Simulation summary

Formula  Space group  System  Method  Remark  Result
Rh2Sn3Pb  Fmm2  at 12 GPa  PBEsol+DMFT  -  largest lasting moment of a d shell in the paramagnet 0.000 μB; largest instantaneous moment of a d shell 1.138 μB; mass enhancement of the quasiparticles 1.053
β-diniobium carbide  P-31m  -  PBEsol+DMFT  -  largest lasting moment of a d shell in the paramagnet 0.032 μB; largest instantaneous moment of a d shell 1.692 μB; mass enhancement of the quasiparticles 1.087
MgZrFe4  F-43m  -  PBEsol+DMFT  -  largest lasting moment of a d shell in the paramagnet 1.282 μB; largest instantaneous moment of a d shell 2.141 μB; mass enhancement of the quasiparticles 2.977
MnIr3  P4/mmm  +2.25% biaxial strain in the (110) plane, other dimensions held  PBEsol+DMFT  not the ground state  largest lasting moment of a d shell in the paramagnet 2.094 μB; largest instantaneous moment of a d shell 2.813 μB
B2 MnPd  -  -2.4% biaxial strain in the (001) plane  PBEsol+DMFT  not the ground state  largest lasting moment of a d shell in the paramagnet 3.991 μB; largest instantaneous moment of a d shell 4.066 μB
Co2PdNi3As3  Amm2  -  PBEsol+DMFT  -  largest lasting moment of a d shell in the paramagnet 0.176 μB; largest instantaneous moment of a d shell 1.428 μB; mass enhancement of the quasiparticles 1.381
ReFe4  I4/mmm  -  PBEsol+DMFT  -  largest lasting moment of a d shell in the paramagnet 1.951 μB; largest instantaneous moment of a d shell 2.445 μB
TaTi2C  P63/mmc  -  PBEsol+DMFT  -  largest lasting moment of a d shell in the paramagnet 0.087 μB; largest instantaneous moment of a d shell 1.546 μB; mass enhancement of the quasiparticles 1.072
MnP-type vanadium monosulfide  -  +2.25% shear strain between [001] and [100]  PBEsol+DMFT  -  largest lasting moment of a d shell in the paramagnet 0.391 μB; largest instantaneous moment of a d shell 1.881 μB; mass enhancement of the quasiparticles 1.470
TiHf2B6  P6/mmm  on the lattice of ScHf2B6  PBEsol+DMFT  -  largest lasting moment of a d shell in the paramagnet 0.069 μB; largest instantaneous moment of a d shell 1.544 μB; mass enhancement of the quasiparticles 1.052
Mn2Fe2HfZrSi4  C222  +3.6% shear strain between [010] and [001]  PBEsol+DMFT  -  largest lasting moment of a d shell in the paramagnet 2.524 μB; largest instantaneous moment of a d shell 2.915 μB
Sc4HfTiCo6  I4/mmm  -  PBEsol+DMFT  -  largest lasting moment of a d shell in the paramagnet 0.355 μB; largest instantaneous moment of a d shell 1.606 μB; mass enhancement of the quasiparticles 1.629
NiCu2  P-3m1  -  PBEsol+DMFT  -  largest lasting moment of a d shell in the paramagnet 0.200 μB; largest instantaneous moment of a d shell 1.000 μB; mass enhancement of the quasiparticles 1.729
HfTaVSi6  P2  -  PBEsol+DMFT  -  largest lasting moment of a d shell in the paramagnet 0.138 μB; largest instantaneous moment of a d shell 1.849 μB; mass enhancement of the quasiparticles 1.100
GeV2C2Sn  P3m1  -  PBEsol+DMFT  -  largest lasting moment of a d shell in the paramagnet 1.550 μB; largest instantaneous moment of a d shell 2.396 μB; mass enhancement of the quasiparticles 2.219
Ba2VO4  I4/mmm  +3% biaxial strain in the (100) plane, other dimensions held  PBEsol+DMFT  -  largest lasting moment of a d shell in the paramagnet 0.984 μB; largest instantaneous moment of a d shell 1.560 μB
SrPtNi  Imma  -  PBEsol+DMFT  -  largest lasting moment of a d shell in the paramagnet 0.171 μB; largest instantaneous moment of a d shell 0.969 μB; mass enhancement of the quasiparticles 1.508
ScNb2Mo  Immm  -  PBEsol+DMFT  -  largest lasting moment of a d shell in the paramagnet 0.124 μB; largest instantaneous moment of a d shell 1.759 μB; mass enhancement of the quasiparticles 1.104
trichromium silicide  Pm-3n  -  PBEsol+DMFT  -  largest lasting moment of a d shell in the paramagnet 0.145 μB; largest instantaneous moment of a d shell 1.922 μB; mass enhancement of the quasiparticles 1.242
RhPt  P4/mmm  -  PBEsol+DMFT  -  largest lasting moment of a d shell in the paramagnet 0.205 μB; largest instantaneous moment of a d shell 1.309 μB; mass enhancement of the quasiparticles 1.163
VPt2Al  Fm-3m  on the lattice of VNi2Al  PBEsol+DMFT  -  largest lasting moment of a d shell in the paramagnet 1.250 μB; largest instantaneous moment of a d shell 2.188 μB; mass enhancement of the quasiparticles 1.931
ZrV2CN2  Imm2  on the lattice of ZrNb2CN2  PBEsol+DMFT  -  largest lasting moment of a d shell in the paramagnet 0.876 μB; largest instantaneous moment of a d shell 1.953 μB; mass enhancement of the quasiparticles 1.855
β-molybdenum monoboride  -  -  PBEsol+DMFT  -  largest lasting moment of a d shell in the paramagnet 0.056 μB; largest instantaneous moment of a d shell 1.717 μB; mass enhancement of the quasiparticles 1.086
ZrWMoN2  Cc  -  PBEsol+DMFT  -  largest lasting moment of a d shell in the paramagnet 0.067 μB; largest instantaneous moment of a d shell 1.716 μB; mass enhancement of the quasiparticles 1.052